{"compound": "low-density a-InGaZnO4 (ρ = 5.53 g/cm³)", "system": "O atom (bonded to 2 In and 2 Zn; to 2 In and 1 Zn without the defect; 2.74 Å from the defect) at interstitial H (charge -1; as H on metal; nearest metals In at 1.8 Å, In at 2.1 Å, Zn at 2.9 Å, In at 3.4 Å and In at 3.5 Å)", "method": "HSE06 on r2SCAN geometries", "remark": "such values missed their lab check; a learned potential made the glass; usually not the lowest form at this charge", "quadrupole coupling C_Q of ¹⁷O [MHz]": -3.90}